[GGA-PBEsol] rhombohedral GeSiCSn (11-20) in R3m, 5.7 Å film: workfunction = 4.8 eV
[GGA-PBE] FeCo2 in P-3m1, (0001) surface, 12.1 Å film: workfunction = 4.8 eV